First-principles data

formula, space group, system, theory, remark, result, measured
anatase TiO2, I41/amd, biaxially strained by -2% in the (100) plane, PBEsol, -, directionally averaged hole effective mass (harmonic mean) 1.395 m_0; E_strained − E_unstrained 9.298 meV per atom; mean in-plane stress (negative in compression) -6.803 GPa, "unstrained TiO2 (anatase, I41/amd): hole mass 0.8 m_e (298 K)"
BaHfTi2O7, Imma, at 12 GPa, PBEsol, -, directionally averaged hole effective mass (harmonic mean) 0.707 m_0, -
SnGeSiO6, P2, -, PBEsol, doubtful, directionally averaged hole effective mass (harmonic mean) 2.673 m_0, -
ordered Ba0.5Sr0.5PbO3, Imm2, -, PBEsol, doubtful, directionally averaged hole effective mass (harmonic mean) 0.875 m_0, -
Sn6SSe5, Amm2, -, rev-vdW-DF2, doubtful: the gap is so narrow that the bands may be inverted, directionally averaged hole effective mass (harmonic mean) 0.190 m_0, -
Cs2SiF6, Fm-3m, at the lattice parameters of Tl2SiF6, r2SCAN, doubtful, directionally averaged hole effective mass (harmonic mean) 6.659 m_0, -
Sn3N4, I-43d, -, LAK, doubtful, directionally averaged hole effective mass (harmonic mean) 1.524 m_0, -
Na3Cr3GeO8, P2/m, "uniaxial [010] strain of +2%, laterally clamped", PBEsol, -, directionally averaged hole effective mass (harmonic mean) 3.044 m_0; maximum site-projected spin moment 2.736 μ_B; E_strained − E_unstrained 3.647 meV per atom; stress along the uniaxial loading direction (positive for tension) 5.828 GPa, -
wurtzite GaP, -, biaxially strained by -1.5% in the (0001) plane, PBEsol, -, directionally averaged hole effective mass (harmonic mean) 0.267 m_0; E_strained − E_unstrained 5.858 meV per atom; mean in-plane stress (negative in compression) -3.189 GPa, unstrained GaP (phase not stated): hole mass 0.6 m_e (4 K)
In2GaP3, P3m1, -, WC, -, directionally averaged hole effective mass (harmonic mean) 0.131 m_0, -
La2O2Se, P-3m1, uniaxial strain ∥ [0001]: -2%, optB88-vdW, -, directionally averaged hole effective mass (harmonic mean) 0.969 m_0, -
CaCl2, R-3m, -, r2SCAN+D3(BJ)-ATM, -, directionally averaged hole effective mass (harmonic mean) 1.256 m_0, -
Ta3VO10, P4mm, -, PBE+U, -, directionally averaged hole effective mass (harmonic mean) 1.483 m_0, -
Al7P4As3, Cm, -, PBE, -, directionally averaged hole effective mass (harmonic mean) 0.313 m_0, -
SnGeSiSe6, Cc, -, PBE, doubtful, directionally averaged hole effective mass (harmonic mean) 1.136 m_0, -
ordered Mg0.375Cd0.625S0.875Se0.125, P3m1, -, optB88-vdW, -, directionally averaged hole effective mass (harmonic mean) 0.448 m_0, -
InAlO3, I4/mcm, -, PBEsol, doubtful, directionally averaged hole effective mass (harmonic mean) 2.285 m_0, -
ordered AlP0.25As0.75, Pmm2, "(001)-plane biaxial strain: +2.25%, cell clamped out of plane", RPBE, -, directionally averaged hole effective mass (harmonic mean) 0.235 m_0; E_strained − E_unstrained 10.69 meV per atom; mean in-plane stress (negative in compression) 3.147 GPa, -
ZnSiCl6, R-3, -, PBE, doubtful, directionally averaged hole effective mass (harmonic mean) 2.188 m_0, -
ordered Cs0.5Li0.5PbCl3, P4/mmm, -, PBE, -, directionally averaged hole effective mass (harmonic mean) 0.240 m_0, -
Sc2GaAl2As5, Imm2, -, PBEsol, -, directionally averaged hole effective mass (harmonic mean) 0.399 m_0, -
ordered Mg0.5Zn0.5O, Cm, uniaxial strain ∥ [010]: +4.5%, r2SCAN+rVV10, -, directionally averaged hole effective mass (harmonic mean) 1.316 m_0, -
Mg5ZnO6, C2/m, uniaxial strain ∥ [100]: -2.4%, PBEsol, -, directionally averaged hole effective mass (harmonic mean) 1.721 m_0; E_strained − E_unstrained 4.645 meV per atom; stress along the uniaxial loading direction (positive for tension) -6.660 GPa, -
ordered Ga0.875Al0.125P0.375As0.625, Cm, -, PBEsol, -, directionally averaged hole effective mass (harmonic mean) 0.148 m_0, -
ordered InSe0.5S0.5, P3m1, at p = 4.5 GPa, r2SCAN+rVV10, -, directionally averaged hole effective mass (harmonic mean) 0.263 m_0, -
Ba2HfZrO6, P4/mmm, -, AM05, doubtful, directionally averaged hole effective mass (harmonic mean) 1.228 m_0, -
GaAlO3, R3, -, r2SCAN, -, directionally averaged hole effective mass (harmonic mean) 1.679 m_0, -
InPO4, Pnma, -, r2SCAN, doubtful, directionally averaged hole effective mass (harmonic mean) 2.190 m_0, -
NaSb, P21/c, biaxially strained by -2.4% in the (100) plane, r2SCAN+rVV10, -, directionally averaged hole effective mass (harmonic mean) 0.742 m_0, -
Sr4PtO6, R-3c, -2% uniaxial strain along [1-100], PBEsol, doubtful, directionally averaged hole effective mass (harmonic mean) 1.462 m_0, -
ScAlN2, P2/m, -, PBEsol, -, directionally averaged hole effective mass (harmonic mean) 0.425 m_0, -
AlB5N6, Amm2, at p = 2 GPa, GFN1-xTB (tight binding), doubtful, directionally averaged hole effective mass (harmonic mean) 1.802 m_0, -